{"formula": "Ti3CuGa3", "sg": "C2/m", "case": "neutral Ti-on-Ga antisite (next to 1 Cu, 3 Ga and 7 Ti), 42-atom cell", "xc": "HSE06", "average DOS within approximately ±0.4 eV of the Fermi level [states/eV per atom]": 0.490}
{"formula": "AgHg2I5", "sg": "P1", "case": "neutral I interstitial, 32-atom cell, from the pure elements", "xc": "MS0", "remark": "doubtful: it includes the strain energy of another functional's geometry", "E_form [eV]": 0.64}
{"formula": "Nb3Se4", "sg": "P63/m", "case": "(0001) surface, 3.4 Å film", "xc": "vdW-DF-C09", "average DOS within approximately ±0.2 eV of the Fermi level [states/eV per atom]": 0.871}
{"formula": "Ga2O4Zn", "sg": "I41/amd", "case": "palladium-on-gallium substitution, 1 in 8", "xc": "PBEsol", "substitution energy [eV]": 4.45}
{"formula": "CuRu3Ta2Ti2", "sg": "R3m", "xc": "HSE06", "remark": "doubtful: it includes the strain energy of another functional's geometry", "heat of formation [eV/atom]": -0.55}
{"formula": "GaInTe3", "sg": "P21/c", "xc": "HSE06", "computed lowest direct band-gap energy E_dir [eV]": 1.381}
{"formula": "CN2NbTa2", "sg": "Cm", "case": "tungsten-on-tantalum substitution (site 2 of 4), 1 in 12", "xc": "r2SCAN+SOC", "substitution energy [eV]": 0.60}
{"formula": "Hf2ZrSn2S10", "sg": "Cm", "xc": "SevenNet-0+D3(BJ) (machine-learned potential)", "K0 [GPa]": 37}
{"formula": "CNbTi", "sg": "R3m", "case": "neutral missing titanium atom (site 1 of 2), 24-atom cell", "xc": "mBEEF", "average DOS within approximately ±0.4 eV of the Fermi level [states/eV per atom]": 0.568}
{"formula": "ScSi8Y7", "sg": "C2/m", "case": "far pair", "xc": "GAM", "average DOS within approximately ±0.4 eV of the Fermi level [states/eV per atom]": 0.520}
{"formula": "Cs2UI4Br2", "sg": "I4/mmm", "xc": "PBEsol", "highest spin moment of any atom [μ_B]": 1.947}
{"formula": "Co2Fe3Mn2", "case": "(110) thin film, about 11 Å thick (on the ordered crystal's own axes), with Ni for the outermost Co", "xc": "PBEsol", "average distance from each atom to its closest neighbor [Å]": 2.352, "thickness between the outermost atoms [Å]": 10.62, "separation between a replacement atom and the closest atom in the rest of the thin film [Å]": 2.278}
{"formula": "Au4SbSr", "sg": "F-43m", "case": "neutral antimony antisite on the gold site, 24-atom cell", "xc": "r2SCAN", "mean outward displacement of first-shell atoms from the defect site [Å]": 0.069, "largest host-atom relaxation distance [Å]": 0.347}
{"formula": "AlFeMnNb", "sg": "F-43m", "xc": "PBEsol", "average DOS within approximately ±0.2 eV of the Fermi level [states/eV per atom]": 0.920, "average Fermi velocity [10⁵ m/s]": 2.056, "DOS spin polarization near EF [%]": -77.21, "Hill shear modulus [GPa]": 113.8, "aggregate Young's modulus Y (VRH) [GPa]": 290.4, "elastic stiffness constant C11 [GPa]": 352.8}
{"formula": "Al5Pt4Rh", "sg": "P4/m", "xc": "r2SCAN+SOC", "average DOS within approximately ±0.4 eV of the Fermi level [states/eV per atom]": 0.352}
{"formula": "baddeleyite O2Ti", "case": "iron-on-titanium substitution, 1 in 16", "xc": "PBEsol+DMFT", "max. long-lived d moment (PM state) [μ_B]": 3.807, "largest unscreened (instantaneous) d-shell local moment [μ_B]": 3.927}
{"formula": "ilmenite-type LiNbO3", "sg": "R-3", "case": "tantalum-on-lithium substitution, 1 in 8", "xc": "HSE06", "remark": "doubtful: it includes the strain energy of another functional's geometry", "substitution energy [eV]": 2.27}
{"formula": "Ir5W4Zn", "sg": "P4/mmm", "xc": "PBEsol", "K0 [GPa]": 322}
{"formula": "AlC2Zr5", "sg": "P-6m2", "case": "zinc-on-aluminum substitution, 1 in 4", "xc": "PET-MAD-S 1.6 (machine-learned potential)", "substitution energy [eV]": 0.61}
{"formula": "AuCu4Sn", "sg": "F-43m", "case": "gallium-on-tin substitution, 1 in 4", "xc": "r2SCAN", "a [Å]": 6.942, "doped-site bond distance d_avg, averaged over the 16 nearest neighbours [Å]": 2.872, "ΔV_atom/V_atom [%]": -1.378}
{"formula": "RhPt2Bi4", "case": "(001) film, about 12 Å thick (on the ordered crystal's own axes), with Sb for the outermost Bi", "xc": "PBEsol", "E_vac − EF [eV]": 4.64}
{"formula": "In3Ti2(110) surface", "sg": "P4/m", "case": "9.5 Å film", "xc": "mBEEF", "computed bandgap [eV]": 0.00}
{"formula": "Ca2Pt4Sn3Zn", "sg": "P-4m2", "case": "neutral missing tin atom (4-fold site), 30-atom cell, from the pure elements", "xc": "optB88-vdW", "remark": "doubtful: it includes the strain energy of another functional's geometry", "E_form [eV]": 0.32}
{"formula": "GaInTe(11-20) surface", "sg": "P3m1", "case": "8.3 Å film", "xc": "r2SCAN", "specific surface energy [J/m^2]": 0.30}
{"formula": "CuGe2Sr", "sg": "P21/m", "xc": "BLYP", "average DOS within approximately ±0.4 eV of the Fermi level [states/eV per atom]": 0.335}
{"formula": "W4Ru6NiPt", "sg": "P1", "xc": "r2SCAN", "cell volume per atom [Å3/atom]": 14.3}
{"formula": "In3PtSc4(110) surface", "sg": "P4/mmm", "case": "6.8 Å film", "xc": "AM05", "E_vac − EF [eV]": 3.34}
{"formula": "Co2Ga3V", "sg": "P4/mmm", "case": "neutral cobalt antisite on the vanadium site, 24-atom cell, from the pure elements", "xc": "PET-OMat-S (machine-learned potential)", "E_form [eV]": 0.31}
{"formula": "In3Ga3PAs5", "sg": "Pm", "case": "Zn substituting for In (next to 2 As and 2 P), 1 in 6", "xc": "PET-OMat-S (machine-learned potential)", "substitution energy [eV]": 0.24}
{"formula": "Mo3Ti4(10-11) surface", "sg": "R-3m", "case": "11.3 Å film", "xc": "WC", "remark": "doubtful: it includes the strain energy of another functional's geometry", "specific surface energy [J/m^2]": 2.53}
{"formula": "GeMnSc", "sg": "P4/nmm", "xc": "PBEsol", "a [Å]": 3.786, "c lattice constant [Å]": 6.719, "crystal density [g/cm3]": 5.948, "average distance from each atom to its closest neighbor [Å]": 2.567, "shortest interatomic distance d_min [Å]": 2.475}
{"formula": "Mg3Pb5S8", "sg": "Amm2", "case": "beryllium-on-magnesium substitution (site 1 of 2), 1 in 6", "xc": "LDA", "remark": "doubtful: it includes the strain energy of another functional's geometry", "substitution energy [eV]": 1.95}